Simulation summary

(V_O + F) near the interface of amorphous SiO₂ with overlying monoclinic HfO₂(001), defect depth 1.5 Å from interface 1, host m-HfO₂
functional: HSE06
remark: one site in one model
net spin magnetic moment in charge state 0: 1 μ_B
closest-neighbor bond length of the F atom, to Hf, charge state 0: 2.192 angstrom
IAO partial charge on F (charge state 0): -0.51 e
largest local magnetic moment by Hirshfeld analysis, on Hf, charge state 0: 0.50 μ_B

O_i near the a-Al₂O₃/a-In₃GaZn₂O₈ interface, in a-Al₂O₃, 0.3 Å from interface 1, nearest neighbours 3 Al (q = 0) and 3 Al + 1 In (q = -2)
functional: HSE06
remark: one site in one model; the defect moves or rebonds away from this site
net spin magnetic moment in charge state 0: 0.00 μ_B
closest-neighbor bond length of the O atom, to Al, charge state 0: 1.782 angstrom
IAO partial charge on O (charge state 0): -0.90 e

C substituting for O, with H added, near the a-Al₂O₃/a-InGaZnO₄ interface, at a depth of 6.3 Å in amorphous InGaZnO₄ from interface 2
functional: HSE06
remark: one site in one model; its depth differs with its charge
net spin magnetic moment in charge state +2: 1 μ_B
largest local magnetic moment by Hirshfeld analysis, on C, charge state +2: 0.38 μ_B

O vacancy with added H and F near the interface of orthorhombic Hf0.5Zr0.5O2(100) on amorphous SiO2, d = 0.3 Å from interface 1, in the o-Hf₀.₅Zr₀.₅O₂ region
functional: HSE06
remark: one site in one model
net spin magnetic moment in charge state 0: 0.00 μ_B

N on Si's site near the interface of SiO2 on Si(001), 2.9 Å into the Si from interface 2, at a site bonded to 4 Si
functional: HSE06
remark: one site in one model
net spin magnetic moment in charge state +1: 0.00 μ_B
closest-neighbor bond length of the N atom, to Si, charge state +1: 1.832 angstrom
IAO partial charge on N (charge state +1): -0.96 e

an In dangling bond (backed by two P and one O) with added Cl near the interface of HfO2 on In-terminated InP(001), 1.0 Å into the InP from interface 2, the lower cation-terminated (001) face of InP against HfO2
functional: HSE06
remark: one site in one model; the passivant also bonds to other atoms
net spin magnetic moment in charge state +2: 0.00 μ_B
closest-neighbor bond length of the Cl atom, to In, charge state +2: 2.755 angstrom
IAO partial charge on Cl (charge state +2): -0.34 e

a Ga dangling bond (backed by three N) with Ge in place of the Ga near the interface of SiO2 on the polar faces of Al0.25Ga0.75N, 0.6 Å into the Al0.25Ga0.75N from interface 1, the metal face, (0001), of Al0.25Ga0.75N against SiO2
functional: HSE06
remark: one site in one model
net spin magnetic moment in charge state 0: 0.00 μ_B
closest-neighbor bond length of the Ge atom, to N, charge state 0: 2.058 angstrom
IAO partial charge on Ge (charge state 0): 0.67 e

Cl_i near the a-HfO₂/a-InGaZn₄O₇ interface, 3.2 Å into the amorphous InGaZn4O7 from interface 2, bonded to 3 Hf + 1 In + 1 Zn at charge +3, bonded to 2 Zn at charge -1
functional: HSE06
remark: one site in one model
net spin magnetic moment in charge state -1: 0.00 μ_B
closest-neighbor bond length of the Cl atom, to Zn, charge state -1: 2.255 angstrom
IAO partial charge on Cl (charge state -1): -0.63 e